Fe$_2$MoO$_6$ [R3m] was studied in r2SCAN+U, where its shear modulus equals 36 GPa and its Young's modulus equals 96 GPa.

Within DFT-r2SCAN, KBa$_2$Mn$_2$As$_3$ [Cmcm] is found to have a net magnetic moment of 0.00 μB per atom.

Within r2SCANh, MnInF$_3$ [P2$_1$3] is found to have a volume of 16.0 Å³ per atom.

Within DFT-r2SCAN, MoGaB [P$\bar{6}$m2] is found to have a volume of 12.8 Å³ per atom.